DFT results

r²SCAN predicts that the (101) surface of Fe5Co4Ni (space group P4/m) (10.3 Å film) has a surface energy of 2.8 J/m2.
GGA-PBEsol predicts that the (100) surface of BaAu2GaAl (space group P4/nmm) (6.9 Å film) has a surface energy of 0.8 J/m2.
r2SCAN+SOC gives the (110) surface of ScHfRhCo (space group F-43m) (thickness t = 4.5 Å) a surface energy of 1.8 J/m2.
GGA-PBEsol gives the (0001) surface of Co4Ni3 (space group P6_3/m) (thickness t = 7.9 Å) a surface energy of 2.5 J/m2.